Computed values

At the rev-vdW-DF2//r²SCAN+rVV10 level, a full inhibitor layer of N,N-dimethylaniline (bound by PhNMe2 → C8H10N* + ½ H2) on clean W(110) (A = 1.48 nm², θ = 2.0 molecules nm⁻²) (remark: r2SCAN+rVV10 missed its lab check on layers' densities and losses) shows a reaction energy per molecule, averaged over the layer of -2.71 eV and a reaction energy for reinstating the most weakly bound molecule in the layer of -2.25 eV.